Calculated properties

Pt8Ge (I4/mmm), (100) surface, 12.4 Å film; hybrid DFT (HSE06); density of states within about 0.2 eV of the Fermi level 0.685 states/eV per atom
ordered Hf<sub>0.5</sub>Zr<sub>2</sub>Ti<sub>0.5</sub>Si<sub>2</sub> (P4/m), Va<sub>Zr</sub><sup>0</sup>, 30-atom simulation cell; DFT (PBEsol); density of states within about 0.4 eV of the Fermi level 0.765 states/eV per atom
BaPo(110) surface (Fm-3m), t<sub>film</sub> = 10.0 Å; DFT (PBEsol); ionization energy 3.95 eV
Cd7ZnSeTe7 (R3m), neutral Te-on-Cd antisite (site 3 of 7), 48-atom cell, from the pure elements; rev-vdW-DF2 (remark: doubtful: it includes the strain energy of another functional's geometry); defect formation energy 2.20 eV
CdSiN<sub>2</sub>(010) surface (Pna2<sub>1</sub>), t<sub>film</sub> = 16.7 Å; hybrid DFT (HSE06); ionization energy 6.20 eV
MgBe2Te3 (Cc), Ga substituting for Be (site 1 of 2), 1 in 12; DFT (r2SCAN); lattice constant a 7.272 Å; lattice constant b 12.72 Å; lattice constant c 7.319 Å; mean distance from the doped site to its 4 nearest neighbours 2.769 Å; change in volume per atom 2.301 %
ordered SrPbSi<sub>0.25</sub>Ge<sub>0.75</sub> (Pm); DFT (PBEsol); volume 28.4 Å³/atom
TlCdInBr<sub>6</sub>(11-20) surface (P312), t<sub>film</sub> = 7.0 Å; DFT (PBEsol); surface energy 0.10 J/m2